First-principles data

r²SCAN run on Al diffusion along the Σ11 (113)[1-10] symmetric tilt grain boundary in fcc Cu (remark: this method missed its lab check) finished: migration barrier of the pair of substitutional Al and a vacancy on Cu sites (along [1-10]) = 0.36 eV, migration barrier of the pair of substitutional Al and a vacancy on Cu sites (along [33-2]) = 0.84 eV, migration barrier of the Al interstitial or interstitialcy (along [1-10]) = 0.80 eV, migration barrier of the Al interstitial or interstitialcy (along [33-2]) = 0.90 eV